Compound & Space group & Case & Functional & Remark & Result \\
\hline
Zr$_{2}$C & P$\bar{3}$1m & - & r2SCAN+D3(BJ) & - & density of states within about 0.2 eV of the Fermi level 0.942 states/eV per atom \\
Zr$_{3}$Ti$_{3}$Te$_{4}$ & Amm2 & ε = +2% along [100], all other strain components zero & DFT (LDA) & doubtful & density of states within about 0.2 eV of the Fermi level 0.684 states/eV per atom \\
TaCo$_{2}$B$_{2}$ & I4/mmm & -0.75% (110) biaxial strain & AM05 & - & density of states within about 0.2 eV of the Fermi level 0.583 states/eV per atom; energy relative to the unstrained cell 2.466 meV/atom; mean in-plane stress, positive in tension -5.584 GPa \\
BaAu$_{2}$In & R$\bar{3}$m & - & HSEsol+SOC & - & density of states within about 0.2 eV of the Fermi level 0.432 states/eV per atom; mean Fermi velocity 7.245 10⁵ m/s \\